{"compound": "lithium silver indium selenide (LiAgIn₂Se₄)", "space_group": "I4̄, #82", "method": "PBEsol", "hole effective mass m_h* harmonically averaged over directions [mₑ]": 0.377}
{"compound": "indium manganese nickel selenide (InMn₄NiSe₈)", "space_group": "F4̄3m, #216", "method": "PBEsol+SOC", "density of electronic states g(E) within roughly 0.4 eV on either side of the Fermi level [states/eV per atom]": 0.673, "maximum site-projected spin moment [μB]": 3.408, "maximum on-site orbital magnetic moment (absolute value) [μB]": 0.048}